DFT results

CsEuBr3 (Pnma) was studied in r²SCAN+rVV10, where its mean phonon frequency (Cs) equals 48 cm-1, its mean phonon frequency (Eu) equals 89 cm-1 and its mean phonon frequency (Br) equals 81 cm-1. Within DFT (r2SCAN), B2 O25 S6 Zn4 (No. 147) is found to have a mean phonon frequency (Zn) of 163 cm-1, a mean phonon frequency (B) of 820 cm-1, a mean phonon frequency (S) of 698 cm-1 and a mean phonon frequency (O) of 536 cm-1.